Relaxed structures from a DFT study of Sn on Si's site at the C core of the basal 90° Shockley partial in SiC (P63mc)

They can include metastable forms and reference structures, such as a clean host or a free molecule. Learned potentials proposed many of the starting structures, and made any amorphous part.

The defect in the dipole's cell (C448Si447Sn, charge -2), relaxed in r2SCAN:
896
Lattice="19.5304 -20.1947 -1.4829 17.7455 20.1947 1.5496 0 0 12.3107" pbc="T T T"
C 19.097 -17.972 -0.002
Si 20.903 -17.354 0.008
C 20.985 -15.456 0.021
C 15.689 -15.424 0
Si 17.466 -14.803 0.011
Si 22.784 -14.838 0.028
C 17.5 -12.909 0.024
C 22.818 -12.927 0.041
Si 15.738 -12.274 0.019
Si 21.046 -12.293 0.036
C 10.429 -10.412 0.02
C 15.737 -10.396 0.029
C 21.054 -10.395 0.044
Si 13.963 -9.772 0.026
Si 19.275 -9.763 0.04
C 8.646 -7.945 0.013
C 13.941 -7.896 0.034
C 19.253 -7.866 0.049
Si 10.414 -7.333 0.028
Si 15.697 -7.257 0.041
C 10.401 -5.483 0.031
C 31.806 -5.316 0.036
Si 6.924 -4.845 0.005
Si 12.133 -4.801 0.035
Si 28.177 -4.576 0.038
C 6.979 -2.992 -0.001
C 12.077 -2.927 0.036
C 33.724 -2.812 0.013
C 28.167 -2.601 0.004
Si 10.3 -2.402 -0.049
Si 5.295 -2.258 -0.032
Si 31.96 -2.149 -0.009
Si 26.389 -12.32 0.053
C 26.399 -10.398 0.056
Si 24.62 -9.753 0.054
C 24.616 -7.833 0.063
C 29.971 -7.823 0.053
Si 21.024 -7.234 0.058
Si 26.398 -7.18 0.066
C 15.648 -5.378 0.052
C 20.972 -5.342 0.072
C 26.383 -5.257 0.078
Si 17.394 -4.728 0.063
Si 22.74 -4.695 0.085
C 17.288 -2.838 0.077
C 22.627 -2.801 0.112
Si 15.486 -2.218 0.075
Si 20.8 -2.189 0.097
Si 26.227 -2.076 0.127
C 15.291 -0.334 0.08
C 20.59 -0.305 0.114
Si 13.443 0.262 0.107
Si 18.782 0.321 0.093
Si 24.053 0.369 0.182
C 25.845 -0.221 0.294
C 29.616 -0.194 1.309
Si 31.406 0.387 1.437
Si 18.245 -17.336 1.538
Si 14.835 -14.775 1.539
C 7.78 -5.481 1.545
C 4.402 -2.884 1.517
C 30.991 -2.758 1.541
Si 7.816 -2.319 1.535
Si 2.682 -2.219 1.506
Si 34.657 -2.186 1.549
Si 29.205 -2.05 1.505
C 7.872 -0.484 1.515
C 2.851 -0.324 1.49
C 34.86 -0.292 1.515
Si 4.66 0.279 1.487
Si 36.664 0.33 1.54
C 4.912 2.177 1.505
C 31.584 2.276 1.509
Si 6.759 2.77 1.514
Si 33.36 2.882 1.53
Si 28.168 3.023 1.528
C 6.814 4.684 1.529
C 28.181 4.871 1.543
Si 8.623 5.29 1.549
Si 29.95 5.454 1.544
C 8.637 7.226 1.548
C 12.207 9.781 1.547
Si 10.429 10.439 1.543
C 15.796 12.309 1.538
Si 17.581 12.931 1.54
Si 12.239 12.975 1.532
C 17.633 14.821 1.528
C 22.898 14.756 1.545
Si 19.426 15.45 1.53
Si 14.093 15.485 1.517
C 19.53 17.342 1.516
Si 17.794 17.993 1.505
C 23.655 -15.474 1.573
C 18.329 -15.443 1.55
Si 20.116 -14.818 1.561
C 14.857 -12.892 1.555
C 20.154 -12.917 1.572
C 25.489 -12.943 1.592
Si 13.092 -12.266 1.552
Si 18.386 -12.285 1.566
Si 23.715 -12.302 1.585
C 13.087 -10.401 1.561
C 18.39 -10.396 1.575
C 23.726 -10.392 1.591
Si 11.311 -9.795 1.56
Si 16.615 -9.764 1.571
Si 21.944 -9.759 1.586
Si 27.29 -9.751 1.598
C 11.298 -7.935 1.564
C 16.59 -7.876 1.579
C 21.929 -7.854 1.596
C 27.294 -7.819 1.602
Si 7.77 -7.333 1.55
Si 13.049 -7.284 1.572
Si 18.353 -7.244 1.588
Si 23.707 -7.213 1.604
Si 29.077 -7.172 1.591
C 13.011 -5.413 1.582
C 18.299 -5.358 1.601
C 23.668 -5.313 1.619
C 29.089 -5.236 1.579
Si 9.532 -4.847 1.566
Si 14.749 -4.75 1.591
Si 20.056 -4.716 1.613
Si 30.92 -4.659 1.571
Si 25.446 -4.647 1.627
C 9.544 -2.979 1.576
C 14.647 -2.872 1.603
C 19.942 -2.823 1.631
Si 12.846 -2.253 1.595
Si 18.13 -2.202 1.619
C 12.598 -0.427 1.604
C 17.936 -0.317 1.629
Sn 10.057 0.113 1.592
Si 16.112 0.303 1.621
C 10.424 2.241 1.572
C 15.947 2.2 1.602
C 21.258 2.229 1.624
C 26.433 2.391 1.634
Si 12.266 2.751 1.583
Si 17.705 2.834 1.607
Si 22.993 2.877 1.633
C 12.232 4.674 1.571
C 17.622 4.725 1.591
C 22.928 4.761 1.603
Si 14.016 5.326 1.576
Si 19.383 5.364 1.594
Si 24.668 5.434 1.593
C 13.994 7.24 1.565
C 19.343 7.257 1.579
C 24.646 7.302 1.578
C 29.955 7.323 1.56
Si 12.205 7.865 1.557
Si 17.561 7.878 1.572
Si 22.872 7.897 1.579
Si 28.181 7.927 1.562
C 17.551 9.769 1.558
C 22.858 9.767 1.568
Si 15.777 10.408 1.551
Si 21.089 10.398 1.563
Si 26.398 10.39 1.569
C 21.096 12.28 1.55
Si 22.869 12.889 1.554
C 25.355 -2.747 1.662
Si 23.492 -2.158 1.656
C 23.229 -0.28 1.706
Si 21.43 0.337 1.657
Si 26.626 0.546 1.877
Si 28.83 0.551 2.812
C 32.226 -0.262 2.992
Si 7.232 0.211 3.003
Si 2.032 0.314 3.035
Si 34.024 0.349 3.046
C 2.226 2.208 3.038
C 29.008 2.397 3.046
Si 4.047 2.817 3.048
C 16.877 17.36 3.048
C 19.096 -17.972 3.08
Si 20.901 -17.352 3.097
C 20.984 -15.454 3.103
C 15.689 -15.424 3.077
Si 17.465 -14.803 3.089
Si 22.783 -14.837 3.116
C 17.5 -12.909 3.102
C 22.818 -12.927 3.122
Si 15.738 -12.274 3.096
Si 21.046 -12.293 3.115
Si 26.388 -12.318 3.138
C 10.429 -10.412 3.096
C 15.736 -10.396 3.106
C 21.054 -10.395 3.122
C 26.398 -10.396 3.137
Si 13.962 -9.773 3.102
Si 19.275 -9.763 3.117
Si 24.619 -9.752 3.133
C 8.646 -7.949 3.091
C 13.94 -7.897 3.109
C 19.253 -7.866 3.126
C 24.616 -7.833 3.141
C 29.971 -7.823 3.131
Si 10.413 -7.334 3.097
Si 15.696 -7.256 3.118
Si 21.024 -7.234 3.135
Si 26.398 -7.18 3.144
C 10.397 -5.483 3.106
C 15.646 -5.377 3.13
C 20.973 -5.342 3.149
C 31.806 -5.316 3.113
Si 6.919 -4.852 3.076
Si 12.125 -4.798 3.125
Si 17.391 -4.727 3.139
Si 28.177 -4.576 3.116
C 6.969 -2.999 3.062
C 12.057 -2.916 3.149
C 33.723 -2.812 3.091
C 28.167 -2.601 3.082
Si 5.285 -2.26 3.06
Si 15.473 -2.217 3.139
Si 31.959 -2.149 3.069
C 5.429 -0.362 3.056
Si 13.37 0.258 3.134
C 7.624 2.118 3.066
C 13.228 2.163 3.122
C 18.618 2.215 3.146
C 34.201 2.239 3.069
Si 9.502 2.719 3.125
Si 15.008 2.806 3.128
Si 30.767 2.946 3.054
C 9.512 4.653 3.115
C 14.936 4.706 3.118
C 20.284 4.737 3.137
C 25.55 4.833 3.133
C 30.813 4.819 3.079
Si 5.93 5.331 3.069
Si 11.315 5.295 3.106
Si 16.71 5.349 3.123
Si 22.036 5.383 3.138
Si 27.303 5.47 3.092
C 11.311 7.225 3.097
C 16.674 7.25 3.111
C 22 7.267 3.12
C 27.297 7.329 3.099
Si 9.53 7.866 3.089
Si 14.886 7.871 3.102
Si 20.223 7.883 3.115
Si 25.522 7.917 3.112
C 9.537 9.792 3.082
C 14.883 9.773 3.091
C 20.208 9.765 3.102
C 25.513 9.775 3.108
Si 13.105 10.417 3.084
Si 18.438 10.403 3.095
Si 23.74 10.392 3.105
C 13.123 12.33 3.073
C 18.452 12.297 3.082
C 23.741 12.262 3.096
Si 14.917 12.945 3.073
Si 20.23 12.917 3.085
C 14.967 14.84 3.06
C 20.275 14.801 3.075
Si 22.058 15.42 3.079
Si 16.77 15.464 3.063
C 26.383 -5.257 3.156
Si 22.74 -4.695 3.162
C 17.28 -2.836 3.152
C 22.628 -2.801 3.188
Si 10.273 -2.394 3.216
Si 20.801 -2.189 3.172
Si 26.227 -2.076 3.205
C 15.251 -0.333 3.155
C 20.593 -0.305 3.188
Si 18.787 0.322 3.162
C 23.873 2.26 3.179
Si 20.364 2.851 3.156
Si 25.573 2.972 3.17
Si 24.054 0.369 3.26
C 25.846 -0.221 3.371
C 9.712 -0.636 3.646
C 8.211 -0.587 4.327
C 29.615 -0.194 4.387
Si 31.404 0.387 4.515
Si 18.242 -17.335 4.617
C 18.327 -15.442 4.628
Si 14.834 -14.775 4.617
Si 20.113 -14.817 4.64
C 14.857 -12.893 4.632
Si 13.093 -12.267 4.629
Si 18.385 -12.285 4.644
C 13.088 -10.402 4.639
Si 11.312 -9.797 4.635
Si 16.615 -9.764 4.648
C 11.299 -7.937 4.637
Si 7.761 -7.35 4.628
Si 13.051 -7.289 4.647
C 7.765 -5.506 4.622
Si 30.92 -4.659 4.649
C 4.403 -2.889 4.6
C 30.991 -2.758 4.619
Si 7.844 -2.411 4.587
Si 2.685 -2.219 4.593
Si 34.657 -2.186 4.628
Si 29.204 -2.05 4.583
C 2.859 -0.323 4.585
C 34.859 -0.292 4.594
Si 4.672 0.287 4.597
Si 36.663 0.33 4.623
C 4.914 2.183 4.594
C 31.583 2.276 4.587
Si 6.761 2.775 4.601
Si 33.359 2.882 4.608
Si 28.168 3.023 4.605
C 6.815 4.686 4.614
C 12.242 4.677 4.648
C 28.181 4.871 4.62
Si 8.622 5.3 4.641
Si 29.95 5.454 4.622
C 8.636 7.232 4.632
C 13.996 7.242 4.643
C 29.956 7.323 4.638
Si 12.206 7.866 4.634
Si 17.562 7.879 4.647
Si 28.182 7.927 4.639
C 12.208 9.782 4.624
C 17.551 9.77 4.635
C 22.857 9.765 4.644
Si 10.43 10.439 4.62
Si 15.777 10.408 4.627
Si 21.088 10.396 4.639
Si 26.398 10.387 4.645
C 15.796 12.309 4.615
C 21.094 12.279 4.627
Si 17.58 12.931 4.618
Si 22.867 12.887 4.631
Si 12.239 12.976 4.61
C 17.633 14.821 4.606
C 22.893 14.755 4.622
Si 19.425 15.449 4.611
Si 14.093 15.485 4.595
C 19.528 17.343 4.6
Si 17.791 17.993 4.588
C 17.969 19.888 4.57
C 23.659 -15.479 4.659
C 25.492 -12.954 4.677
C 20.152 -12.915 4.65
Si 23.717 -12.305 4.665
C 18.39 -10.396 4.653
C 23.727 -10.394 4.669
Si 21.945 -9.76 4.664
Si 27.292 -9.749 4.676
C 16.59 -7.877 4.656
C 21.93 -7.854 4.673
C 27.295 -7.818 4.68
Si 18.353 -7.244 4.664
Si 23.708 -7.213 4.681
Si 29.078 -7.171 4.669
C 13.018 -5.421 4.657
C 18.3 -5.358 4.676
C 23.668 -5.313 4.696
C 29.089 -5.235 4.657
Si 9.528 -4.926 4.667
Si 14.75 -4.748 4.667
Si 20.057 -4.716 4.689
Si 25.446 -4.647 4.704
C 9.525 -3.117 4.719
C 14.655 -2.858 4.681
C 19.944 -2.823 4.705
C 25.355 -2.747 4.74
Si 12.861 -2.254 4.686
Si 18.134 -2.202 4.689
Si 23.492 -2.158 4.733
C 12.576 -0.371 4.732
C 17.945 -0.316 4.693
Si 16.129 0.307 4.673
Si 21.43 0.338 4.733
C 10.511 2.099 4.672
C 15.952 2.203 4.666
C 21.258 2.229 4.701
C 26.433 2.391 4.712
Si 12.306 2.766 4.66
Si 17.709 2.836 4.677
Si 22.993 2.877 4.71
C 17.624 4.727 4.665
C 22.927 4.761 4.681
Si 14.024 5.331 4.652
Si 19.385 5.365 4.67
Si 24.668 5.433 4.671
C 19.344 7.257 4.655
C 24.647 7.302 4.655
Si 22.872 7.896 4.656
C 23.229 -0.28 4.783
Si 10.687 0.188 4.893
Si 26.626 0.545 4.955
Si 28.829 0.551 5.89
Si 7.493 0.192 5.956
C 6.989 -2.99 6.139
Si 5.315 -2.258 6.13
Si 31.959 -2.149 6.147
C 5.604 -0.368 6.073
C 32.224 -0.262 6.069
Si 2.041 0.314 6.122
Si 34.023 0.349 6.124
C 7.702 2.098 6.104
C 2.234 2.209 6.122
C 34.199 2.24 6.147
C 29.008 2.397 6.124
Si 4.066 2.81 6.142
Si 30.767 2.945 6.132
C 14.967 14.84 6.138
Si 16.77 15.464 6.142
C 16.876 17.36 6.128
C 19.094 -17.971 6.156
Si 20.901 -17.351 6.171
C 20.982 -15.453 6.179
C 15.688 -15.424 6.155
Si 17.464 -14.802 6.167
Si 22.78 -14.837 6.192
C 17.5 -12.908 6.18
C 22.815 -12.926 6.199
Si 15.738 -12.275 6.174
Si 21.044 -12.292 6.192
Si 26.393 -12.32 6.213
C 10.43 -10.414 6.173
C 15.737 -10.396 6.184
C 21.053 -10.394 6.2
C 26.401 -10.397 6.213
Si 13.963 -9.775 6.18
Si 19.274 -9.763 6.195
Si 24.621 -9.753 6.21
C 8.646 -7.952 6.171
C 13.942 -7.898 6.186
C 19.253 -7.866 6.203
C 24.616 -7.833 6.219
C 29.971 -7.821 6.208
Si 10.421 -7.356 6.183
Si 15.697 -7.257 6.194
Si 21.024 -7.234 6.213
Si 26.399 -7.179 6.222
C 10.416 -5.517 6.195
C 15.65 -5.376 6.204
C 20.973 -5.342 6.226
C 26.383 -5.257 6.233
C 31.806 -5.316 6.191
Si 6.927 -4.853 6.157
Si 12.14 -4.816 6.201
Si 17.397 -4.729 6.215
Si 22.74 -4.695 6.239
Si 28.177 -4.576 6.193
C 12.095 -2.939 6.221
C 17.295 -2.838 6.227
C 33.722 -2.812 6.17
C 28.167 -2.601 6.16
Si 10.325 -2.407 6.249
Si 15.5 -2.218 6.215
Si 20.801 -2.189 6.249
C 15.317 -0.332 6.213
Si 13.508 0.286 6.206
Si 18.787 0.322 6.236
C 13.281 2.183 6.194
C 18.617 2.215 6.222
Si 9.569 2.7 6.186
Si 15.041 2.824 6.202
Si 20.364 2.851 6.233
Si 25.573 2.972 6.248
C 9.537 4.64 6.178
C 14.952 4.719 6.194
C 20.284 4.738 6.214
C 25.549 4.833 6.211
C 30.813 4.818 6.157
Si 5.939 5.312 6.161
Si 11.33 5.303 6.183
Si 16.72 5.356 6.2
Si 22.036 5.383 6.215
Si 27.303 5.469 6.169
C 11.316 7.23 6.175
C 16.679 7.255 6.188
C 22 7.267 6.198
C 27.298 7.328 6.176
Si 9.533 7.869 6.168
Si 14.891 7.876 6.179
Si 20.223 7.884 6.193
Si 25.522 7.916 6.19
C 9.539 9.794 6.161
C 14.884 9.776 6.167
C 20.208 9.765 6.18
C 25.512 9.774 6.186
Si 13.106 10.42 6.161
Si 18.438 10.403 6.172
Si 23.737 10.386 6.183
C 13.124 12.332 6.15
C 18.452 12.296 6.16
C 23.734 12.253 6.173
Si 14.917 12.945 6.151
Si 20.23 12.916 6.164
C 20.276 14.8 6.154
Si 22.058 15.417 6.16
C 22.628 -2.801 6.265
Si 26.227 -2.076 6.283
C 20.592 -0.305 6.264
Si 24.052 0.369 6.337
C 23.872 2.259 6.256
C 25.845 -0.221 6.449
C 9.952 -0.581 6.511
C 8.422 -0.564 7.316
C 29.614 -0.194 7.465
Si 7.902 -2.366 7.64
C 2.914 -0.325 7.633
Si 31.403 0.387 7.593
C 17.971 19.889 7.649
Si 18.242 -17.335 7.692
C 23.662 -15.482 7.723
C 18.326 -15.441 7.706
Si 14.834 -14.776 7.695
Si 20.112 -14.816 7.716
C 25.492 -12.955 7.744
C 14.859 -12.894 7.71
C 20.151 -12.915 7.728
Si 13.094 -12.269 7.707
Si 18.385 -12.285 7.722
Si 23.718 -12.306 7.739
C 13.091 -10.406 7.717
C 18.39 -10.396 7.73
C 23.727 -10.394 7.746
Si 11.316 -9.806 7.715
Si 16.615 -9.764 7.726
Si 21.945 -9.76 7.742
C 11.307 -7.951 7.718
C 16.59 -7.876 7.734
Si 7.766 -7.341 7.707
Si 13.055 -7.293 7.728
Si 18.354 -7.244 7.743
Si 29.078 -7.17 7.747
C 7.778 -5.49 7.701
C 13.027 -5.423 7.737
C 29.089 -5.235 7.735
Si 9.546 -4.912 7.734
Si 14.761 -4.752 7.745
Si 30.919 -4.659 7.727
C 4.42 -2.891 7.666
C 30.99 -2.758 7.697
Si 12.906 -2.256 7.749
Si 2.705 -2.215 7.662
Si 34.657 -2.186 7.705
Si 29.204 -2.05 7.661
C 34.858 -0.292 7.671
Si 4.803 0.255 7.678
Si 36.662 0.331 7.698
C 10.589 2.126 7.715
C 4.97 2.16 7.669
C 15.959 2.206 7.75
C 31.582 2.276 7.665
Si 6.843 2.684 7.689
Si 12.354 2.799 7.729
Si 33.358 2.882 7.685
Si 28.167 3.023 7.683
C 6.845 4.638 7.695
C 12.268 4.699 7.724
C 17.627 4.729 7.744
C 28.181 4.871 7.698
Si 8.641 5.286 7.71
Si 14.041 5.345 7.73
Si 19.387 5.366 7.749
Si 24.668 5.433 7.748
Si 29.95 5.454 7.699
C 8.641 7.225 7.704
C 14.004 7.252 7.72
C 19.346 7.259 7.734
C 24.647 7.301 7.733
C 29.956 7.322 7.715
Si 12.213 7.872 7.711
Si 17.564 7.882 7.726
Si 22.872 7.896 7.735
Si 28.182 7.926 7.716
C 12.21 9.786 7.701
C 17.552 9.772 7.713
C 22.857 9.764 7.724
Si 10.431 10.442 7.697
Si 15.777 10.409 7.705
Si 21.089 10.397 7.718
Si 26.397 10.384 7.725
C 15.796 12.31 7.693
C 21.095 12.279 7.705
Si 17.581 12.931 7.696
Si 22.869 12.887 7.709
Si 12.24 12.976 7.687
C 17.633 14.821 7.684
C 22.9 14.754 7.7
Si 19.426 15.449 7.69
Si 14.092 15.485 7.673
C 19.529 17.341 7.679
Si 17.794 17.994 7.667
Si 27.292 -9.748 7.753
C 21.93 -7.854 7.751
C 27.295 -7.818 7.758
Si 23.707 -7.213 7.759
C 18.301 -5.358 7.754
C 23.667 -5.313 7.774
Si 20.059 -4.716 7.767
Si 25.446 -4.647 7.782
C 9.569 -3.093 7.759
C 14.684 -2.864 7.756
C 19.948 -2.824 7.784
C 25.354 -2.747 7.818
Si 18.14 -2.203 7.77
Si 23.491 -2.158 7.811
C 12.749 -0.365 7.75
C 17.954 -0.317 7.774
Si 10.952 0.222 7.786
Si 16.147 0.31 7.759
Si 21.427 0.337 7.812
C 21.256 2.229 7.779
C 26.432 2.39 7.789
Si 17.714 2.839 7.758
Si 22.991 2.877 7.788
C 22.927 4.761 7.759
C 23.227 -0.28 7.861
Si 26.625 0.545 8.033
Si 28.829 0.551 8.968
C 32.224 -0.262 9.147
C 19.097 -17.972 9.23
Si 20.905 -17.354 9.239
C 15.688 -15.424 9.233
Si 17.464 -14.803 9.245
C 8.648 -7.95 9.247
Si 6.941 -4.819 9.231
C 7.02 -2.931 9.213
C 33.722 -2.812 9.247
C 28.166 -2.601 9.238
Si 5.316 -2.232 9.206
Si 31.959 -2.149 9.224
C 5.55 -0.418 9.19
C 10.217 -0.438 9.247
Si 8.361 0.132 9.205
Si 2.061 0.308 9.172
Si 34.023 0.349 9.201
C 7.856 2.056 9.214
C 2.241 2.206 9.185
C 34.198 2.24 9.225
C 29.008 2.397 9.202
Si 4.075 2.804 9.193
Si 30.767 2.945 9.21
C 9.569 4.664 9.247
C 30.813 4.818 9.235
Si 5.944 5.307 9.217
Si 27.303 5.47 9.247
Si 9.536 7.87 9.241
C 9.54 9.795 9.236
C 14.885 9.778 9.247
Si 13.107 10.42 9.24
C 13.124 12.332 9.229
C 18.454 12.297 9.238
Si 14.917 12.945 9.229
Si 20.232 12.919 9.241
C 14.967 14.84 9.216
C 20.28 14.8 9.23
Si 22.064 15.424 9.233
Si 16.77 15.464 9.22
C 16.876 17.359 9.205
C 20.984 -15.455 9.253
Si 22.784 -14.84 9.26
C 17.5 -12.909 9.258
C 22.817 -12.928 9.274
Si 15.738 -12.275 9.252
Si 21.046 -12.293 9.269
Si 26.391 -12.318 9.283
C 10.43 -10.413 9.254
C 15.737 -10.397 9.262
C 21.054 -10.395 9.277
C 26.399 -10.396 9.289
Si 13.964 -9.775 9.259
Si 19.275 -9.763 9.272
Si 24.62 -9.752 9.287
C 13.943 -7.9 9.267
C 19.253 -7.866 9.281
C 24.616 -7.833 9.296
C 29.971 -7.822 9.286
Si 10.424 -7.358 9.255
Si 15.698 -7.258 9.274
Si 21.024 -7.234 9.291
Si 26.398 -7.18 9.299
C 10.423 -5.522 9.258
C 15.653 -5.378 9.285
C 20.973 -5.342 9.305
C 26.383 -5.257 9.311
C 31.806 -5.316 9.269
Si 12.141 -4.804 9.273
Si 17.399 -4.729 9.295
Si 22.74 -4.695 9.317
Si 28.177 -4.576 9.271
C 12.104 -2.921 9.281
C 17.3 -2.839 9.308
C 22.628 -2.801 9.344
Si 10.343 -2.335 9.266
Si 15.507 -2.219 9.3
Si 20.801 -2.189 9.329
C 15.329 -0.332 9.305
C 20.592 -0.305 9.345
Si 13.527 0.287 9.304
Si 18.787 0.321 9.322
C 13.281 2.185 9.283
C 18.616 2.215 9.305
C 23.871 2.26 9.334
Si 9.643 2.739 9.252
Si 15.043 2.825 9.289
Si 20.363 2.851 9.313
Si 25.572 2.972 9.325
C 14.955 4.721 9.275
C 20.283 4.737 9.293
C 25.549 4.833 9.289
Si 11.349 5.32 9.259
Si 16.722 5.357 9.28
Si 22.036 5.382 9.294
C 11.324 7.24 9.251
C 16.68 7.256 9.267
C 22 7.267 9.276
C 27.298 7.329 9.255
Si 14.893 7.879 9.259
Si 20.224 7.885 9.272
Si 25.522 7.916 9.268
C 20.208 9.767 9.259
C 25.512 9.773 9.265
Si 18.439 10.404 9.251
Si 23.739 10.389 9.261
C 23.739 12.258 9.251
Si 26.226 -2.076 9.361
Si 24.051 0.369 9.415
C 25.844 -0.221 9.527
C 29.615 -0.194 10.543
C 4.413 -2.896 10.746
Si 2.698 -2.216 10.735
Si 29.204 -2.05 10.739
C 2.873 -0.325 10.718
C 34.862 -0.292 10.745
Si 4.729 0.258 10.668
Si 31.404 0.387 10.671
C 4.952 2.166 10.719
C 31.583 2.276 10.743
Si 6.824 2.707 10.719
C 6.838 4.652 10.743
C 19.535 17.341 10.749
Si 17.799 17.993 10.738
C 17.982 19.888 10.714
Si 18.245 -17.336 10.768
C 23.661 -15.481 10.798
C 18.328 -15.443 10.782
Si 14.834 -14.775 10.773
Si 20.115 -14.819 10.792
C 25.493 -12.953 10.817
C 14.858 -12.893 10.788
C 20.153 -12.917 10.805
Si 13.093 -12.267 10.785
Si 18.386 -12.286 10.799
Si 23.717 -12.305 10.814
C 13.088 -10.403 10.795
C 18.39 -10.396 10.808
C 23.727 -10.394 10.823
Si 11.313 -9.798 10.796
Si 16.615 -9.765 10.804
Si 21.945 -9.76 10.819
Si 27.291 -9.749 10.83
C 11.301 -7.939 10.802
C 16.591 -7.877 10.812
C 21.93 -7.854 10.829
C 27.295 -7.819 10.835
Si 7.762 -7.34 10.782
Si 13.053 -7.289 10.805
Si 18.354 -7.244 10.821
Si 23.707 -7.213 10.837
Si 29.077 -7.171 10.824
C 7.77 -5.493 10.776
C 13.023 -5.42 10.812
C 18.301 -5.358 10.834
C 29.089 -5.235 10.813
Si 9.537 -4.92 10.776
Si 14.757 -4.75 10.824
Si 20.058 -4.716 10.846
Si 30.919 -4.659 10.804
C 9.546 -3.115 10.752
C 14.675 -2.862 10.834
C 30.991 -2.758 10.774
Si 7.872 -2.387 10.795
Si 12.894 -2.252 10.827
Si 34.659 -2.186 10.781
C 12.709 -0.367 10.842
Si 10.904 0.222 10.756
Si 36.669 0.329 10.768
C 10.57 2.13 10.811
C 15.952 2.204 10.837
Si 12.34 2.792 10.825
Si 17.709 2.837 10.841
Si 33.358 2.882 10.763
Si 28.167 3.023 10.761
C 12.262 4.696 10.805
C 17.625 4.728 10.825
C 22.927 4.761 10.837
C 28.181 4.871 10.776
Si 8.634 5.299 10.769
Si 14.037 5.341 10.811
Si 19.386 5.365 10.828
Si 24.668 5.433 10.827
Si 29.95 5.454 10.778
C 8.638 7.232 10.775
C 14.003 7.25 10.798
C 19.345 7.258 10.812
C 24.646 7.302 10.811
C 29.956 7.322 10.794
Si 12.212 7.872 10.791
Si 17.563 7.88 10.806
Si 22.872 7.896 10.812
Si 28.182 7.926 10.796
C 12.21 9.786 10.781
C 17.551 9.771 10.792
C 22.858 9.765 10.801
Si 10.431 10.441 10.776
Si 15.777 10.409 10.785
Si 21.091 10.4 10.796
Si 26.398 10.385 10.802
C 15.796 12.31 10.771
C 21.1 12.284 10.783
Si 17.582 12.931 10.774
Si 22.874 12.898 10.786
Si 12.239 12.976 10.766
C 17.635 14.821 10.761
C 22.91 14.771 10.776
Si 14.092 15.485 10.751
Si 19.429 15.45 10.765
C 23.667 -5.313 10.852
Si 25.446 -4.647 10.86
C 19.946 -2.824 10.865
C 25.354 -2.747 10.896
Si 18.137 -2.203 10.854
Si 23.491 -2.158 10.889
C 17.949 -0.317 10.86
C 23.226 -0.28 10.939
Si 16.137 0.307 10.857
Si 21.427 0.337 10.892
C 21.256 2.229 10.858
C 26.432 2.391 10.867
Si 22.991 2.877 10.866
C 8.341 -0.591 11.049
Si 26.626 0.546 11.11
C 9.8 -0.651 11.866
Si 28.829 0.551 12.045
C 5.463 -0.364 12.246
C 32.227 -0.262 12.224
Si 2.037 0.312 12.249
Si 7.277 0.211 12.3
Si 34.026 0.348 12.277
C 7.653 2.113 12.294
C 2.235 2.207 12.261
C 34.201 2.239 12.301
C 29.008 2.397 12.279
Si 9.527 2.73 12.31
Si 4.065 2.806 12.258
Si 30.767 2.945 12.287
C 9.52 4.66 12.309
C 30.813 4.818 12.313
Si 5.941 5.313 12.285
Si 11.322 5.302 12.335
Si 27.303 5.47 12.325
C 11.314 7.23 12.328
C 16.676 7.252 12.345
C 27.297 7.329 12.333
Si 9.532 7.866 12.318
Si 14.889 7.874 12.338
Si 20.223 7.884 12.349
Si 25.522 7.917 12.346
C 9.538 9.793 12.314
C 14.884 9.775 12.325
C 20.209 9.767 12.336
C 25.512 9.775 12.342
Si 13.106 10.419 12.319
Si 18.439 10.403 12.329
Si 23.738 10.39 12.338
C 13.124 12.331 12.307
C 18.454 12.296 12.315
C 23.736 12.258 12.328
Si 14.917 12.945 12.307
Si 20.232 12.918 12.319
C 14.967 14.84 12.293
C 20.279 14.8 12.307
Si 22.063 15.422 12.312
Si 16.771 15.464 12.296
C 16.878 17.36 12.279
C 13.251 2.169 12.376
C 18.615 2.214 12.384
C 23.872 2.26 12.412
Si 15.02 2.813 12.374
Si 20.363 2.851 12.392
Si 25.573 2.972 12.403
C 14.944 4.711 12.355
C 20.283 4.737 12.371
C 25.55 4.833 12.367
Si 16.714 5.352 12.36
Si 22.035 5.383 12.372
C 22 7.267 12.354
C 17.97 19.888 13.797
